First-principles data

At the PBEsol level, a neutral Ag vacancy in Ta3Ag in Pm-3n (32-atom cell) shows an average outward breathing displacement of the defect's nearest neighbours of -0.091 Å and a largest displacement magnitude among host-lattice atoms of 0.103 Å.
According to PBE, a neutral Mo-site vacancy in rhombohedral Al₅Mo in #167 (supercell of 48 atoms, under aluminum-rich conditions) has an energy of formation of 1.45 eV.
According to PBE+D3(BJ), an isolated sheet of rhombohedral ordered AlTe₀.₅Se₀.₅ in #160 (1-layer slab) has a cleaving energy of 0.28 J m⁻².
At the PET-OMat-S (machine-learned potential) level, orthorhombic AlNi₂Sb in #31 shows a V/N of 14.8 Å³ per atom.
According to PET-OMat-S (machine-learned potential), the orthorhombic BiSbSe₃(100) surface in #62 (17.4 Å slab) has a γ_surf of 0.03 J m⁻².
At the LDA level, the orthorhombic ordered InSe₀.₅S₀.₅(100) surface in #31 (4.0 Å slab) (remark: doubtful: it includes the strain energy of another functional's geometry) shows a γ_surf of 0.27 J m⁻².
According to mBJ, ZnSiN2 in R3m has a computed maximum gap around the Fermi energy of 1.146 eV and a computed gap between the highest occupied and lowest unoccupied levels of 1.146 eV.
At the PBEsol level, the monoclinic NbTiGe₂Si₂(100) surface in #5 (8.5 Å slab) shows a computed band gap of 0.00 eV.
At the MACE-MPA-0 (machine-learned potential) level, SrCH2O3Cl in C2/m shows a V/N of 14.3 Å³ per atom.
At the PBEsol level, orthorhombic Al₂PtTa in #26 shows a formation energy of -0.46 eV/atom.
At the PBE level, the orthorhombic HfGeTe₄(110) surface in #36 (11.5 Å slab) shows a VBM depth below vacuum of 4.66 eV.
At the AM05 level, the rhombohedral PdFe(10-10) surface in #166 (6.3 Å slab) (remark: doubtful: it includes the strain energy of another functional's geometry) shows a γ_surf of 2.06 J m⁻².